Simulation summary

1. Ca1 Nb2 O4 (space group Pbcm), Ca vacancy hopping, ion charge: 2, path: the easiest: r2SCAN on a learned potential's paths migration barrier 0.71 eV